Simulation summary

* Ba2CuO2F (space group R-3m): r²SCAN shifted to the HSE06 gap refractive index at 589 nm (E ⊥ c) 1.90, index of refraction along c at a wavelength of 589 nm 1.81
* La3CrWO6S3 (space group P63/m): DFT-HSE06 computed Eg 2.64 eV
* Ba2BN2Br (space group R-3m): r²SCAN+rVV10 ΔEf -1.61 eV atom⁻¹
* CaCu2S2 (space group I41/amd): DFT-r2SCAN mean Bader atomic volume of calcium 13.4 Å3, mean Bader atomic volume of copper 16.5 Å3, mean Bader atomic volume of sulfur 26.1 Å3
* K2MgHfSe4 (space group P2/m): r²SCAN+rVV10 average net Bader charge per K atom 0.79 e, average net Bader charge per Mg atom 1.69 e, average net Bader charge per Hf atom 2.15 e, average net Bader charge per Se atom -1.35 e
* NbNiRhZn (space group I-4m2): DFT-r2SCAN magnitude of the Ni quadrupole coupling constant 15.6 MHz, highest NQR transition frequency for Ni 7.81 MHz, EFG tensor eigenvalue Vzz for Rh -3.68 ×10²¹ V/m², Rh-site field-gradient asymmetry parameter 0.00, EFG tensor eigenvalue Vzz for Zn 0.87 ×10²¹ V/m², Zn-site field-gradient asymmetry parameter 0.00
* Hf4ZnC3 (space group P63/mmc): DFT-r2SCAN ρλ along the worst axis 66.9 ×10⁻¹⁶ Ω m²
* Cu2Ag3Zn4 (space group C2/m): DFT-r2SCAN mean Bader atomic volume of copper 12.8 Å3, mean Bader atomic volume of silver 17.0 Å3, mean Bader atomic volume of zinc 13.3 Å3
* Ti3Ta2Al3 (space group Immm): DFT-r2SCAN C44 106 GPa, C55 78.2 GPa, C66 135 GPa
* Y3CS2 (space group C2/m): DFT-r2SCAN CIE 1976 lightness 55, a* (CIELAB colour) -6, yellowness (b*) -4, C* 8
* CrAu14Zn (space group Amm2): DFT-r2SCAN Cr atomic magnetic moment μ(Cr) 3.83 μ_B
* Nb12RuIn3 (space group Pmmm): DFT-r2SCAN niobium 4d occupation number per atom 4.2, EF-referenced center of mass of the occupied Nb 4d partial DOS -1.91 eV, ruthenium 4d occupation number per atom 7.1, EF-referenced center of mass of the occupied Ru 4d partial DOS -2.70 eV, indium 5s occupation number per atom 1.0, EF-referenced center of mass of the occupied In 5s partial DOS -6.56 eV
* ScMg2Pd9 (space group P4/mmm): DFT-r2SCAN absorptive part of the interband relative permittivity at 3 eV 10, absorptive part of the interband relative permittivity at 5 eV 5.6
* Ba2O (space group P4/nmm): DFT-HSE06 computed Eg 0.00 eV
* Sr2Rh5Ge4 (space group Fmmm): DFT-r2SCAN reflectivity at 450 nm 41 %, reflectivity at 550 nm 50 %, reflectivity at 633 nm 53 %, reflectivity at 650 nm 54 %
* Ta4GeC2As (space group P-6m2): DFT-r2SCAN average net Bader charge per Ta atom 1.57 e, average net Bader charge per Ge atom -1.04 e, average net Bader charge per C atom -2.01 e, average net Bader charge per As atom -1.21 e
* Sn2SF2 (space group C2/m): r²SCAN+rVV10 G-modulus 14.9 GPa, E 36.9 GPa, Poisson's ratio (μ) 0.24, ρ 5.07 g/cm³, K 22.2 GPa, A^U 0.58
* CdAm6Si2S14 (space group P3): DFT-r2SCAN Si–S nearest-neighbor distance 2.08 Å, Cd–S nearest-neighbor distance 2.66 Å, Am–S nearest-neighbor distance 2.83 Å
* AuAsAt (space group P-1): r²SCAN+rVV10 average net Bader charge per Au atom -0.17 e, average net Bader charge per As atom 0.24 e, average net Bader charge per At atom -0.08 e
* Ca3Ni4Al2 (space group C2/m): DFT-r2SCAN Ca 3d PDOS at EF (states/eV/Ca atom) 0.28, Ni 3d PDOS at EF (states/eV/Ni atom) 0.49, Al 3p PDOS at EF (states/eV/Al atom) 0.68
* RuC3O3Br2 (space group C2/m): r²SCAN+rVV10 distance to the convex hull 48 meV per atom, crystal binding energy relative to isolated atoms 5.36 eV atom⁻¹, ρ 3.37 g/cm³
* Rb3Pm2DyTe6 (space group C2/m): r²SCAN+rVV10 shifted to the HSE06 gap (remark: 4f levels left out) computed E_onset − Eg 0.83 eV, direct absorption onset at α = 10 μm⁻¹ 2.84 eV, direct absorption coefficient at 589 nm 0.00 per μm, theoretical maximum power conversion efficiency of a 0.5 μm thick solar cell from direct absorption 5.4 %
* cesium tin(IV) iodide (space group Fm-3m), Sn-119 Moessbauer spectrometry: r²SCAN+rVV10 Sn Mössbauer shift δ (w.r.t. CaSnO3 or SnO2) 1.44 mm/s, quadrupole splitting (QS) at the Sn site 0.00 mm/s
* LiV(SO4)2 (space group P1): r²SCAN+U average net Bader charge per Li atom 0.92 e, average net Bader charge per V atom 2.09 e, average net Bader charge per S atom 4.13 e, average net Bader charge per O atom -1.41 e